third transition state for Ge–O bond cleavage in Ge(OH)2F-OGe(OH)3 (GeO2 cluster model) by HF in water, 3 further explicit waters, etchant at 1 mol/L, associative path; at this point: Ge-O forms; B3LYP-D4/C-PCM; Ge–O_LG distance (LG: leaving group) 1.800 Å; magnitude of the unstable-mode frequency 84 cm^-1; forming Ge–O bond distance 2.718 Å; ∠(forming bond, bond to LG) 75 degrees
third intermediate in the aqueous cleavage of the Ge-O bond of Ge(OH)F2-OGe(OH)3 (a cluster model of GeO2) by HF2⁻, 3 further explicit waters, etchant at 1 mol/L, associative path; at this point: adduct; B3LYP-D4/C-PCM; Ge–O_LG distance (LG: leaving group) 2.007 Å
second transition state in the aqueous cleavage of the Ge-O bond of Ge(OH)3-OSiH3 (a cluster model of SiGe's oxide) by HO2⁻ (keeping its O-O bond), 3 further explicit waters, etchant at 1 mol/L, associative path; at this point: Ge-O breaks; B3LYP-D4/C-PCM; Ge–O_LG distance (LG: leaving group) 2.597 Å; magnitude of the unstable-mode frequency 82 cm^-1
first transition state in the aqueous cleavage of the Ge-O bond of Ge(GeH3)3-OH (a cluster model of germanium) by HF with H3O⁺, 3 further explicit waters, etchant at 1 mol/L, its parts already together, associative path; at this point: Ge-F forms and H transfer; B3LYP-D4/C-PCM; Ge–O_LG distance (LG: leaving group) 2.087 Å; magnitude of the unstable-mode frequency 104 cm^-1; forming Ge–F bond distance 2.378 Å; ∠(forming bond, bond to LG) 176 degrees
second transition state in the aqueous cleavage of the Ge-O bond of Ge(OH)3-OSiH3 (a cluster model of SiGe's oxide) by acid hydrolysis with H3O⁺, 3 further explicit waters, etchant at 1 mol/L, associative path; at this point: H transfer; B3LYP-D4/C-PCM; Ge–O_LG distance (LG: leaving group) 1.921 Å; magnitude of the unstable-mode frequency 390 cm^-1
gaseous Ge(dmae)2, dmae: 2-dimethylaminoethoxo; PBE0-D3(BJ); Ge-O bond distance, center to ligand 1.871 Å; Ge-N bond distance, center to ligand 2.396 Å; IAO partial charge of the central Ge atom 0.66 e; q_Bader(Ge), central atom 1.25 e
third transition state in the aqueous cleavage of the Ge-O bond of Ge(OH)3-OGe(OH)3 (a cluster model of GeO2) by HF with H3O⁺, 3 further explicit waters, etchant at 1 mol/L, its parts already together, associative path; at this point: Ge-O breaks; B3LYP-D4/C-PCM; Ge–O_LG distance (LG: leaving group) 2.706 Å; magnitude of the unstable-mode frequency 36 cm^-1
first intermediate in H3PO4-induced Ge–O bond rupture in water for a Ge(OH)3–OGeH3 cluster representing GeO2, 3 further explicit waters, etchant at 1 mol/L, associative path; at this point: adduct; B3LYP-D4/C-PCM; Ge–O_LG distance (LG: leaving group) 1.805 Å
second intermediate in the aqueous cleavage of the Ge-O bond of Ge(OGeH3)(OH)2-OGeH3 (a cluster model of GeO2) by H2O2 (keeping its O-O bond), 3 further explicit waters, etchant at 1 mol/L, associative path; at this point: adduct; B3LYP-D4/C-PCM; Ge–O_LG distance (LG: leaving group) 1.986 Å
third transition state in the aqueous cleavage of the Ge-O bond of Ge(OH)F2-OGe(OH)3 (a cluster model of GeO2) by HF with H3O⁺, 3 further explicit waters, etchant at 1 mol/L, its parts already together, associative path; at this point: H transfer; B3LYP-D4/C-PCM; Ge–O_LG distance (LG: leaving group) 1.919 Å; magnitude of the unstable-mode frequency 422 cm^-1
first reaction intermediate formed when the HF2⁻ ion cleaves the Ge-O bond of Ge(OH)3-OGe(OH)3 (a model cluster for GeO2) in aqueous solution, 3 further explicit waters, etchant at 1 mol/L, associative path; at this point: adduct; B3LYP-D4/C-PCM; Ge–O_LG distance (LG: leaving group) 1.880 Å; Ge–F distance to the incoming group 1.884 Å; angle θ between the newly formed bond and the bond to the leaving group (LG) 179 degrees
the intermediate in the aqueous cleavage of the Ge-O bond of Ge(OH)3-OSiH3 (a cluster model of SiGe's oxide) by F⁻, 3 further explicit waters, etchant at 1 mol/L, associative path; at this point: adduct; B3LYP-D4/C-PCM; Ge–O_LG distance (LG: leaving group) 1.861 Å; Ge–F distance to the incoming group 1.898 Å; angle θ between the newly formed bond and the bond to the leaving group (LG) 179 degrees